[r²SCAN+D3(BJ)-ATM] Mo1 S1 Se1, phosphorus replacing sulfur in a sheet, 1 of 12 replaced: net spin moment of the cell = 1 μB, largest spin moment on one atom = 0.256 μB
[r2SCAN] CdO (I4/m), neutral Cd vacancy, 24-atom cell, Cd-rich: defect formation energy = 5.06 eV